1. bare anatase-phase TiO2 (101) substrate, Cl atom (bonded to Cl) of intact adsorbed Cl2, coverage 0.86 per nm²: r2SCAN ΔSCF on r2SCAN+rVV10 geometries (remark: not checked against measurements; less sure, as electrons probably drifted into a level that the hole pulls down) chemical shift ΔEb of the chlorine 2p3/2 binding energy relative to chlorine bonded to chlorine in Cl2 vapour -1.38 eV, final-state part of ΔBE(Cl 2p3/2) vs. Cl bonded to Cl in Cl2(g) -1.97 eV
2. bare Ta(110), Cl atom (in Cl4Ta; bonded to Ta, and to 2 Ta of the surface; one of 2 alike) of the adsorbed product of the step TaCl5 → TaCl4* + Cl*, coverage 0.81 per nm²: r2SCAN ΔSCF on r2SCAN+rVV10 geometries (remark: not checked against measurements; the product may have lower forms) ΔEB(Cl 2p3/2) + Φ(adsorbate-free surface), relative to the average over 5 Cl bonded to Ta in gaseous TaCl5 -1.37 eV, initial-state part of the Cl 2p3/2 shift (relative to Cl bonded to Ta in gaseous TaCl5, a mean over 5 such atoms, after adding the adsorbate-free surface's work function) 1.03 eV, final-state (screening) part of the Cl 2p3/2 shift (relative to Cl bonded to Ta in gaseous TaCl5, a mean over 5 such atoms, after adding the adsorbate-free surface's work function) -2.40 eV
3. clean (110)-oriented InP surface, Cl atom (bonded to Mo; Cl-Mo 2.28 Å) of intact adsorbed MoO2Cl2, coverage 0.68 per nm²: r2SCAN ΔSCF on r2SCAN+rVV10 geometries (remark: not checked against measurements; less sure, as electrons probably drifted into a level that the hole pulls down) chemical shift ΔEb of the chlorine 2p3/2 binding energy relative to chlorine bonded to molybdenum in MoO2Cl2 vapour -2.94 eV, final-state term of ΔBE(Cl 2p3/2) vs. gas-phase MoO2Cl2 (reference Cl bonded to Mo) -1.95 eV
4. clean (111) surface of silver, Cl atom (in ClMoO2; bonded to Mo) of the adsorbed product of the step MoO2Cl2 → MoO2Cl* + Cl*, coverage 0.87 per nm²: RPBE ΔSCF on r2SCAN+rVV10 geometries (remark: not checked against measurements; the product may have lower forms) Cl 2p3/2 BE shift (after adding the work function of the surface without adsorbates, reference: Cl attached to Mo in MoO2Cl2 vapor) -3.59 eV
5. hydroxyl-covered monoclinic HfO2(-111) with OH densities of 2.3 nm⁻² (terminal) and 2.3 nm⁻² (bridging), Cl atom (bonded to P, and to Hf of the surface; one of 2 alike) of intact adsorbed PCl3, coverage 0.76 per nm²: HSE06 ΔSCF on r2SCAN+rVV10 geometries (remark: not checked against measurements; at best metastable, as a reacted form is lower) chemical shift ΔEb of the chlorine 2p3/2 binding energy relative to chlorine bonded to phosphorus in PCl3 vapour -0.83 eV
6. hydroxylated α-Al2O3(0001), with 15.3 bridging OH per nm², Cl atom (in Cl3HOW; bonded to W; one of 3 alike) of the adsorbed product of the step O-WCl4* + H2O → O-WCl3(OH)* + HCl (earlier: WCl5 binds at O-H and loses Cl as HCl), coverage 0.73 per nm²: HSE06 ΔSCF on r2SCAN+rVV10 geometries (remark: not checked against measurements; the product may have lower forms) chemical shift ΔEb of the chlorine 2p3/2 binding energy relative to chlorine bonded to hydrogen in HCl vapour -5.22 eV
7. Ir(111) slab with a p(2×2) array of O adatoms in threefold fcc positions (¼ monolayer), Cl atom (in C2H6ClSi; bonded to Si, and to Ir of the surface) of reacted SiMe2Cl2 (split into C2H6ClSi (on Ir and O) and Cl (on Ir)), coverage 0.98 per nm²: r2SCAN ΔSCF on r2SCAN+rVV10 geometries (remark: not checked against measurements; other products may be lower) core-level Cl 2p3/2 binding-energy shift (relative to Cl bonded to Si in gaseous SiMe2Cl2, after adding the adsorbate-free surface's work function) -1.11 eV, initial-state part of the Cl 2p3/2 shift (relative to Cl bonded to Si in gaseous SiMe2Cl2, after adding the adsorbate-free surface's work function) 1.61 eV, final-state (screening) part of the Cl 2p3/2 shift (relative to Cl bonded to Si in gaseous SiMe2Cl2, after adding the adsorbate-free surface's work function) -2.72 eV
8. fluorinated wurtzite-phase ZnO(10-10) carrying 11.9 F/nm², Cl atom (in Cl3Si; bonded to Si; one of 3 alike) of reacted SiCl4 (split into Cl3Si (on O) and Cl (on Zn)), coverage 0.75 per nm²: HSE06 ΔSCF on r2SCAN+rVV10 geometries (remark: not checked against measurements; the surface is metastable, as it has a lower form; other products may be lower) chemical shift ΔEb of the chlorine 2p3/2 binding energy relative to chlorine bonded to silicon in SiCl4 vapour 0.18 eV
9. clean (111) surface of copper, Cl atom (bonded to Si, and to Cu of the surface; one of 2 alike) of intact adsorbed SiCl3, coverage 1.14 per nm²: PBEsol ΔSCF on r2SCAN+rVV10 geometries (remark: not checked against measurements) Cl 2p3/2 BE shift (after adding the work function of the surface without adsorbates, reference: Cl attached to H in HCl vapor) -3.51 eV
10. (2×2)-O_hcp/Ru(0001) at θ_O = 0.25, Cl atom (bonded to Al, and to Ru of the surface; one of 2 alike) of intact adsorbed AlMeCl2, coverage 0.99 per nm²: RPBE ΔSCF on r2SCAN+rVV10 geometries (remark: not checked against measurements) core-level Cl 2p3/2 binding-energy shift (relative to Cl bonded to Al in gaseous AlMeCl2, after adding the adsorbate-free surface's work function) -1.95 eV
11. amorphous SiO2 after drying, with 1.4 free OH/nm² and exposed, strained Si centers, Cl atom (in Cl5Ta; bonded to Ta; Cl-Ta 2.26 Å) of reacted TaCl5 (inserted into a surface Si-O bond), coverage 0.69 per nm²: PBEsol ΔSCF on r2SCAN+rVV10 geometries (remark: not checked against measurements; one small patch, and a learned potential made the glass; the surface is metastable, as it has a lower form; other products may be lower) Cl 2p3/2 CLS relative to gas-phase TaCl5 (Cl bonded to Ta, averaged over 5 atoms) -0.73 eV
12. bare NiSi (010) substrate (Pnma axes, b < a, c), Cl atom (in Cl4W; bonded to W, and to Ni of the surface; Cl-W 2.31 Å, Cl-surface Ni 2.29 Å) of reacted WCl5 (split into Cl4W (on Ni and Si) and Cl (on Si)), coverage 0.89 per nm²: r2SCAN ΔSCF on r2SCAN+rVV10 geometries (remark: not checked against measurements; the thin slab distorts; the surface is metastable, as it has a lower form; other products may be lower) Cl 2p3/2 BE shift (after adding the work function of the surface without adsorbates, reference: Cl attached to H in HCl vapor) -3.59 eV, Cl 2p3/2 BE shift, initial-state part (adsorbate-free surface WF added, reference: Cl bonded to H in gas-phase HCl) 0.49 eV, electronic relaxation part of the work-function-corrected chlorine 2p3/2 XPS shift vs. Cl attached to H in HCl vapour (Φ of the adsorbate-free surface added) -4.08 eV